Calculated properties

According to DFT-r2SCAN, Hf solute in orthorhombic zirconium disilicide [Cmcm, #63] (rich limits from the elemental reference phases or the onset of spontaneous vacancy formation, neglecting secondary compound phases) (remark: this method missed its lab check) has an equilibrium activation energy Q for diffusion via Zr vacancies in the Zr-rich limit, measured from its lowest-energy site of 8.41 eV and a Q (V_Zr mechanism, equilibrium, Si-rich, from the most stable site) of 6.83 eV.
According to PBEsol on r²SCAN geometries, Bi solute in hexagonal zirconium boride [P6/mmm, #191] (rich limits from the elemental reference phases or the onset of spontaneous vacancy formation, neglecting secondary compound phases) (remark: the same calculation in r2SCAN missed its lab check; may not be converged with the cell's size; this route is in doubt) has an equilibrium activation energy Q for diffusion via Zr vacancies in the Zr-rich limit, measured from its lowest-energy site of 10.69 eV and a Q (V_Zr mechanism, equilibrium, B-rich, from the most stable site) of 7.45 eV.
At the RPBE on r²SCAN geometries level, dissolved Mn in ZrC [Fm-3m] (rich limits set by the pure elements or spontaneous vacancies, ignoring other compounds) (remark: the same calculation in r2SCAN missed its lab check; this route is in doubt) shows an equilibrium activation energy Q for diffusion via Zr vacancies in the Zr-rich limit, measured from its lowest-energy site of 9.83 eV, a Q (V_C mechanism, equilibrium, Zr-rich, from the most stable site) of 3.71 eV, a Q (V_Zr mechanism, equilibrium, C-rich, from the most stable site) of 8.96 eV and an equilibrium activation energy Q for diffusion via C vacancies in the C-rich limit, measured from its lowest-energy site of 6.34 eV.